{"formula": "CaNi2Ge", "sg": "P63/mmc", "xc": "r2SCAN meta-GGA", "mean Bader charge (Ca) [e]": 1.40, "mean Bader charge (Ni) [e]": -0.49, "mean Bader charge (Ge) [e]": -0.41}
{"formula": "strontium titanium oxide (Sr16Ti12O39)", "sg": "P1, triclinic", "xc": "r2SCAN+U", "bulk modulus [GPa]": 148}
{"formula": "BaTl2 intermetallic", "sg": "P6_3/mmc, hexagonal", "xc": "r2SCAN meta-GGA", "states at the Fermi level per eV per atom of its element (Ba 5d)": 0.12, "states at the Fermi level per eV per atom of its element (Tl 6s)": 0.018, "states at the Fermi level per eV per atom of its element (Tl 6p)": 0.094}
{"formula": "Pd4Pt intermetallic", "sg": "R-3m, rhombohedral", "xc": "r2SCAN meta-GGA", "magnetisation [T]": 0.32, "spin polarisation at Fermi level [%]": -59}
{"formula": "La3Cu3Zn8 intermetallic", "sg": "Immm, orthorhombic", "xc": "r2SCAN meta-GGA", "interband ε2 (0.5 eV)": 97, "interband ε2 (0.75 eV)": 78, "interband ε2 (1 eV)": 52, "interband ε2 (1.25 eV)": 32, "interband ε2 (1.5 eV)": 25, "interband ε2 (2 eV)": 19}
{"formula": "iridium gallium boride (Ir2GaB)", "sg": "Cmcm, orthorhombic", "xc": "r2SCAN meta-GGA", "remark": "elastically unstable", "elastic constant (C44) [GPa]": -10.1, "elastic constant (C55) [GPa]": 72.9, "elastic constant (C66) [GPa]": 29.4}
{"formula": "Hf6MoIr5 intermetallic", "sg": "Cmmm, orthorhombic", "xc": "r2SCAN meta-GGA", "volume [Å³ per atom]": 17.4}
{"formula": "Er6Zn23 intermetallic", "sg": "Fm-3m, cubic", "xc": "r2SCAN meta-GGA", "unscreened plasma energy of free electrons [eV]": 3.37, "lowest plasmon [eV]": 13.01, "plasmonic quality −ε1/ε2 at 633 nm": 0.20, "sunlight absorbed by an opaque piece [%]": 37, "daylight through a 10 nm film [%]": 18, "mean interband ε2 from 800 to 2500 nm": 46}
{"formula": "C5H6N2OSe", "sg": "P2_1/c, monoclinic", "xc": "r2SCAN+rVV10", "mean Bader basin volume (C) [Å³]": 8.4, "mean Bader basin volume (H) [Å³]": 4.9, "mean Bader basin volume (O) [Å³]": 16.9, "mean Bader basin volume (N) [Å³]": 12.9, "mean Bader basin volume (Se) [Å³]": 35.3}
{"formula": "Na2Bi2PaSe6", "sg": "C2/m", "xc": "r2SCAN+rVV10", "mean Bader charge (Na) [e]": 0.86, "mean Bader charge (Bi) [e]": 1.18, "mean Bader charge (Pa) [e]": 2.10, "mean Bader charge (Se) [e]": -1.03}
{"formula": "zirconium dodecaboride (ZrB12)", "sg": "Fm-3m, cubic", "xc": "r2SCAN meta-GGA", "states at the Fermi level per eV per atom of its element (Zr 4d)": 0.36, "states at the Fermi level per eV per atom of its element (B 2p)": 0.068}
{"formula": "MoO2ICl", "sg": "Cc, monoclinic", "xc": "r2SCAN+rVV10", "quadrupole coupling size (I) [MHz]": 659, "highest NQR line (I) [MHz]": 198, "field gradient Vzz (Cl) [×10²¹ V/m²]": 13.7, "field gradient's asymmetry (Cl)": 0.20, "quadrupole coupling size (Cl) [MHz]": 27.0, "highest NQR line (Cl) [MHz]": 13.6}
{"formula": "SrCdAsI", "sg": "R-3m, rhombohedral", "xc": "r2SCAN+rVV10", "mean Bader charge (Sr) [e]": 1.48, "mean Bader charge (Cd) [e]": 0.49, "mean Bader charge (As) [e]": -1.22, "mean Bader charge (I) [e]": -0.76}
{"formula": "BaPd3In2 intermetallic", "sg": "Cmcm, orthorhombic", "xc": "r2SCAN meta-GGA", "electrons per atom (filled shells, In 5p)": 2.2, "band centre from the Fermi level (filled shells, In 5p) [eV]": -2.94}
{"formula": "francium lead mercury fluoride (Fr3PbHg2F9)", "sg": "P-3m1, trigonal", "xc": "r2SCAN meta-GGA", "electron density of states mass [m_e]": 0.46, "effective density of conduction states at 300 K [per cm³]": 7.8e+18, "distance to the next conduction band [eV]": 2.48, "hole mass [m_e]": 0.83, "hole density of states mass [m_e]": 1.3, "effective density of valence states at 300 K [per cm³]": 3.7e+19}
{"formula": "Li2BaIrBr8", "sg": "P2/m", "xc": "r2SCAN+rVV10", "volume [Å³ per atom]": 27.7}
{"formula": "barium lanthanum selenide (Ba5LaSe6)", "sg": "C2/m, monoclinic", "xc": "r2SCAN+rVV10", "resistivity times mean free path along worst axis [×10⁻¹⁶ Ω m²]": 57.4}
{"formula": "Ba2Ag2NpS5", "sg": "C2/m", "xc": "r2SCAN+rVV10 shifted to the HSE06 gap", "refractive index at long wavelengths": 2.45, "electronic permittivity": 6.02, "refractive index at 589 nm": 2.71, "birefringence at long wavelengths": 0.089, "birefringence at 589 nm": 0.166, "onset of direct absorption at 1 per μm [eV]": 2.24}
{"formula": "NaNp2S3", "sg": "Immm", "xc": "r2SCAN meta-GGA", "nearest neighbours (Na–S) [Å]": 2.84, "nearest neighbours (Np–S) [Å]": 2.84}
{"formula": "PuNi5 intermetallic", "sg": "P6/mmm, hexagonal", "xc": "r2SCAN meta-GGA", "mean Bader basin volume (Pu) [Å³]": 18.8, "mean Bader basin volume (Ni) [Å³]": 12.2}
{"formula": "CeCr3(BO3)4", "sg": "R32", "xc": "r2SCAN+U", "field gradient Vzz (Cr) [×10²¹ V/m²]": 1.07, "field gradient's asymmetry (Cr)": 0.72, "quadrupole coupling size (Cr) [MHz]": 3.89, "highest NQR line (Cr) [MHz]": 2.11}
{"formula": "rubidium copper cadmium fluoride (Rb3CuCd2F9)", "sg": "C2/m, monoclinic", "xc": "r2SCAN meta-GGA", "calculated least direct gap [eV]": 0.95}
{"formula": "La4GeS3", "sg": "R-3m, rhombohedral", "xc": "r2SCAN+rVV10", "volume [Å³ per atom]": 26.8}
{"formula": "Nb12PtIn3", "sg": "Pmmm", "xc": "r2SCAN meta-GGA", "electrons per atom (filled shells, In 5p)": 2.3, "band centre from the Fermi level (filled shells, In 5p) [eV]": -2.68}